Calculated properties

| crystal | case | theory | remark | result |
|---|---|---|---|---|
| SiH₂CH₃* → CH₃* + SiH₂* on Co/Si-terminated CoSi(100) | - | harmonic transition-state theory on optB88-vdW//rev-vdW-DF2 | the same calculation in rev-vdW-DF2 missed its lab check on barriers | log10 kf(200 °C) in s⁻¹ 2.7; log10 kf(300 °C) in s⁻¹ 4.3; log10 kf(400 °C) in s⁻¹ 5.4; log10 of the reverse rate constant in s⁻¹ at 300 °C, per site at unit coverages 7.2 |
| the reaction Mo((CH3)3CN)(N(CH3)2)2* → Mo(N(CH3)2)2* + (CH3)3CN* on Mo(111) | - | harmonic transition-state theory on RPBE//rev-vdW-DF2 | - | log10 kf(200 °C) in s⁻¹ 11.2; log10 kf(300 °C) in s⁻¹ 11.5; log10 kf(400 °C) in s⁻¹ 11.7 |
| Ti(HCl)(NH)Cl* → Ti(NH)Cl* + HCl* on N/Ti-terminated TiN(100) | - | harmonic transition-state theory on r²SCAN+rVV10//rev-vdW-DF2 | the same calculation in rev-vdW-DF2 missed its lab check on barriers; freeing the products takes more than this barrier; a reactant or product has no intact minimum | log10 kf(200 °C) in s⁻¹ 12.1; log10 kf(300 °C) in s⁻¹ 12.2; log10 kf(400 °C) in s⁻¹ 12.2 |
| CNH₂* → NH₂* + C* on Si-terminated NbSi₂(101̄2) | - | harmonic transition-state theory on RPBE//rev-vdW-DF2 | the surface itself rearranges | log10 kf(200 °C) in s⁻¹ 2.8; log10 kf(300 °C) in s⁻¹ 4.6; log10 kf(400 °C) in s⁻¹ 5.9 |
| CHCHCHCHCH* → CHCHCH* + C₂H₂* on Ni/Si-terminated NiSi(111) | - | harmonic transition-state theory on RPBE//rev-vdW-DF2 | - | log10 kf(200 °C) in s⁻¹ 4.0; log10 kf(300 °C) in s⁻¹ 5.7; log10 kf(400 °C) in s⁻¹ 6.8; log10 of the reverse rate constant in s⁻¹ at 300 °C, per site at unit coverages -1.7 |
| HN(CH₃)₂(ads) → CH₃NHCH₂(ads) + H(ads) on the Cu(111) surface | - | harmonic transition-state theory on optB88-vdW//rev-vdW-DF2 | the same calculation in rev-vdW-DF2 missed its lab check on barriers | log10 kf(200 °C) in s⁻¹ 0.8; log10 kf(300 °C) in s⁻¹ 3.0; log10 kf(400 °C) in s⁻¹ 4.6; log10 of the reverse rate constant in s⁻¹ at 300 °C, per site at unit coverages 10.2; reactive sticking coefficient at 300 °C (log10) -6.2 |
| the reaction SiCl2N(C(CH3)(NCH3))(CH3)* → Me-amd* + SiCl2* on Si-terminated CoSi2(111) | Me-amd: N,N'-dimethylacetamidinate | harmonic transition-state theory on optB88-vdW//rev-vdW-DF2 | the same calculation in rev-vdW-DF2 missed its lab check on barriers | log10 kf(200 °C) in s⁻¹ 3.9; log10 kf(300 °C) in s⁻¹ 5.4; log10 kf(400 °C) in s⁻¹ 6.4; log10 of the reverse rate constant in s⁻¹ at 300 °C, per site at unit coverages 8.3 |
| surface reaction Mo(NH₃)Br₂(ads) → MoBr₂(ads) + NH₃(ads) on Mo/N-terminated β-Mo₂N(001) | - | harmonic transition-state theory on rev-vdW-DF2 | this method missed its lab check on barriers | log10 kf(200 °C) in s⁻¹ 4.7; log10 kf(300 °C) in s⁻¹ 6.3; log10 kf(400 °C) in s⁻¹ 7.3 |